[r2SCAN+D3(BJ)] AgAlGeS₄ (space group #82) (remark: doubtful: it includes the strain energy of another functional's geometry): formation enthalpy = -0.8 eV per atom